IrCo$_3$Si$_4$ (#146); GFN1-xTB (tight binding); lowest optical phonon at the zone centre (negative if imaginary): 124.5 cm⁻¹
L10 TiGa (#123), +1.2% strain applied along the [001] axis; r²SCAN; volume: 15.6 Å³ per atom